Sc2IrCo [Fm-3m] was studied in DFT (PBEsol), where its volume equals 15.5 Å³ per atom.
Zr2N [No. 58] was studied in r2SCAN meta-GGA, where its volume equals 16.1 Å³ per atom.
TaS [No. 109] was studied in PET-MAD-S 1.6 (machine-learned potential) (remark: without LO-TO splitting), where its highest zone-center phonon frequency equals 373 cm⁻¹.
Within DFT (PBEsol), Os2O5 [No. 12] is found to have a calculated band gap of 0.00 eV.
In2PbBr2I2 [No. 12] was studied in DD-RSH-CAM, where its calculated band gap equals 2.01 eV.
Ge13C [No. 119] (+1% biaxial strain parallel to (001)) was studied in r2SCAN meta-GGA, where its lattice constant a equals 3.944 Å, its lattice constant c equals 38.49 Å, its density equals 5.304 g/cm³, its mean distance to the nearest neighbour equals 2.390 Å, its shortest distance from C to its first shell of neighbours equals 2.222 Å and its longest distance from C to its first shell of neighbours equals 2.222 Å.
LaScTe [No. 129] was studied in DFT (PBEsol), where its volume equals 26.9 Å³ per atom.
PdInNiSn2 [P3m1] was studied in HISS, where its density of states within about 0.2 eV of the Fermi level equals 0.326 states/eV per atom.
TiGeO4 [No. 119] (-1% biaxial strain parallel to (001)) was studied in HSE06 hybrid DFT, where its strain normal to the (001) plane equals 1.183 %.
Within EAM (force field), Mo7Ag [P4/mmm] (remark: without LO-TO splitting) is found to have a highest zone-center phonon frequency of 277 cm⁻¹.
Within HSE06 hybrid DFT, Mg5Zn [No. 155] is found to have a calculated band gap of 0.00 eV.
Within HISS, W2TiSiC4 [No. 156] (+1% biaxial strain parallel to (0001)) is found to have a density of states within about 0.2 eV of the Fermi level of 0.357 states/eV per atom, an energy relative to the unstrained cell of 2.905 meV/atom and a mean in-plane stress, positive in tension of 3.859 GPa.
Al4NP2As [No. 25] was studied in GFN1-xTB (tight binding), where its lowest optical phonon at the zone centre (negative if imaginary) equals 67.43 cm⁻¹.
SrCaS4 [No. 13] was studied in HSE06 hybrid DFT (remark: without LO-TO splitting), where its highest zone-center phonon frequency equals 491 cm⁻¹.
CdYAuGa [No. 216] was studied in r2SCAN meta-GGA, where its lowest optical phonon at the zone centre (negative if imaginary) equals 87.18 cm⁻¹.
MgCdZn2O4 [No. 119] (ε_biax = +3% in the (001) plane, all other strains zero) was studied in r2SCAN meta-GGA, where its energy relative to the unstrained cell equals 18.93 meV/atom and its mean in-plane stress, positive in tension equals 8.853 GPa.